Simulation summary

| compound | symmetry | case | functional | remark | result |
|---|---|---|---|---|---|
| Nb2AgF12 | P-1 | sheet, 2 layers | r²SCAN+D3(BJ) | - | density of electronic states g(E) within roughly 0.2 eV on either side of the Fermi level 0.376 states/eV per atom |
| La4Ag3Sn | I4/mmm | - | DFT (LDA) | - | density of electronic states g(E) within roughly 0.2 eV on either side of the Fermi level 1.167 states/eV per atom |
| rhombohedral Ca₄La(112̄0) surface | No. 166 | 7.6-Å-thick slab | vdW-DF3-opt2 | - | density of electronic states g(E) within roughly 0.2 eV on either side of the Fermi level 1.415 states/eV per atom |
| orthorhombic TiVGe(001) surface | No. 62 | 16.0-Å-thick slab | DFT (LDA) | - | density of electronic states g(E) within roughly 0.2 eV on either side of the Fermi level 0.878 states/eV per atom |
| tetragonal CaRh₂GaSi | No. 129 | - | DFT-PBEsol | - | density of electronic states g(E) within roughly 0.2 eV on either side of the Fermi level 0.354 states/eV per atom; G_Hill 47.62 GPa; isotropic Young's modulus in the Voigt–Reuss–Hill (VRH) scheme 127.8 GPa; C11 193.3 GPa; C12 95.00 GPa; C13 112.6 GPa |
| trigonal PtSbSe(112̄0) surface | No. 156 | 3.9-Å-thick slab | DFT-HSE06 | doubtful | density of electronic states g(E) within roughly 0.2 eV on either side of the Fermi level 0.667 states/eV per atom |
| BaSrPtSi | - | (112̄0)-oriented slab, thickness: approx. 11 Å, indexing: ordered cell | DFT-PBEsol | - | density of electronic states g(E) within roughly 0.2 eV on either side of the Fermi level 0.815 states/eV per atom |
| orthorhombic Pt₃Si(100) surface | - | 13.8-Å-thick slab | DFT-HSE06 | - | density of electronic states g(E) within roughly 0.2 eV on either side of the Fermi level 0.263 states/eV per atom |
| orthorhombic MnCoO₄(110) surface | No. 74 | 6.0-Å-thick slab | DFT-PBEsol | doubtful | density of electronic states g(E) within roughly 0.2 eV on either side of the Fermi level 0.449 states/eV per atom; near-E_F spin polarization 68.78 %; maximum spin magnetic moment on a single atom 2.390 Bohr magnetons |
| monoclinic V₂Au | No. 12 | - | DFT-PBEsol | - | density of electronic states g(E) within roughly 0.2 eV on either side of the Fermi level 1.002 states/eV per atom |
| tetragonal SrInP(100) surface | No. 129 | 10.7-Å-thick slab | DFT-HSE06 | - | density of electronic states g(E) within roughly 0.2 eV on either side of the Fermi level 0.222 states/eV per atom |
| hexagonal La₃Pd₂CuIn₃(101̄0) surface | No. 189 | 6.6-Å-thick slab | DFT-r2SCAN | - | density of electronic states g(E) within roughly 0.2 eV on either side of the Fermi level 0.731 states/eV per atom |
| orthorhombic ordered NbW₀.₅Mo₁.₅(010) surface | No. 65 | 20.2-Å-thick slab | DFT-r2SCAN | doubtful | density of electronic states g(E) within roughly 0.2 eV on either side of the Fermi level 0.551 states/eV per atom |
| CaY2O2 | I4/mmm | (100) surface, 5.8 Å film | DFT-PBEsol | doubtful | density of electronic states g(E) within roughly 0.2 eV on either side of the Fermi level 0.554 states/eV per atom |
| BaIn₃Bi | - | (100)-oriented slab, ca. 7 Å thick, outermost indium exchanged for lead | DFT-PBEsol | doubtful | density of electronic states g(E) within roughly 0.2 eV on either side of the Fermi level 0.547 states/eV per atom |
| cubic MgLaCuZn(110) surface | No. 216 | 12.2-Å-thick slab | DFT-HSE06 | - | density of electronic states g(E) within roughly 0.2 eV on either side of the Fermi level 0.462 states/eV per atom |